Al3AuNi4 (#123); r2SCAN; ρ(300 K): 7.9 μΩ·cm
V2Al3 (P4/m), on the lattice of Ti2Al3; r2SCAN; ρ(300 K): 54.7 μΩ·cm
Ti4C3N (#65); r2SCAN; ρ(300 K): 13.3 μΩ·cm
AuAlBa2 (#156), on the lattice of Ba2MgAu; r2SCAN; ρ(300 K): 172.3 μΩ·cm
Ag2PdY3 (#123); r2SCAN; ρ(300 K): 20.5 μΩ·cm
RhTi (#65); PBEsol; ρ(300 K): 32.3 μΩ·cm
InAu3 (#123); PBEsol; ρ(300 K): 9.9 μΩ·cm
NbTa3Hf2N6 (#187); r2SCAN; ρ(300 K): 46.6 μΩ·cm
AlCuRh2 (#123); r2SCAN; ρ(300 K): 13.9 μΩ·cm
GaRh2LaGe (#107); PBEsol; ρ(300 K): 23.3 μΩ·cm
AgNi2InSb (P3m1); r2SCAN; ρ(300 K): 12.1 μΩ·cm
Nb2WMo (P4/mmm); PBEsol; ρ(300 K): 4.4 μΩ·cm
Ru3W (#221); PBEsol; ρ(300 K): 10.3 μΩ·cm
MoTa4Nb (#156); PBEsol; ρ(300 K): 17.1 μΩ·cm
Hf2NiGa (P4/mmm); r2SCAN; ρ(300 K): 64.4 μΩ·cm
NbZr2C2N (#164); r2SCAN; ρ(300 K): 25.2 μΩ·cm